Within optB88-vdW, PdTe4 (space group Pmna) is found to have an electronic density of states near the Fermi level (within about 0.4 eV) of 0.503 states/eV per atom.
A neutral Bi vacancy in Sc2Zr2BiAs (space group I4mm) (30-atom cell) was studied in HISS, where its electronic density of states near the Fermi level (within about 0.4 eV) equals 0.729 states/eV per atom.